Computed values

[r²SCAN+rVV10] substrate-free ultrathin film of anatase-type TiO2 (parent space group I41/amd, (101) orientation, 6 cation layers), 2×1 cell, bare, doped with 1 N for O and 1 F for O per 39 Å² cell, dopants in the outermost cation layer (remark: not checked against measurements): shortest distance from N to F = 2.53 Å, mean change in the bond vectors far from the dopants = 0.01 Å